Calculated properties

At the PBEsol level, the neutral Ti_i defect in TiPt5P (P4/mmm, No. 123) (28-atom cell, from the pure elements) shows an energy of formation of 2.3 eV.
According to rVV10, the neutral V_F defect (site 1 of 2) in NbS2F2 (P-1, No. 2) (30-atom cell, from the pure elements) has an energy of formation of 4.9 eV.
At the PET-MAD-S 1.6 (machine-learned potential) level, the neutral Mg_Ga defect (5-fold site) in Sr2MgAg4Ga3 (P-4m2, No. 115) (30-atom cell, from the pure elements) shows an energy of formation of 0.6 eV.
According to r2SCAN+D3(BJ), the neutral V_Si defect in YRhPtSi2 (I-4m2, No. 119) (25-atom cell, from the pure elements) has an energy of formation of 2.6 eV.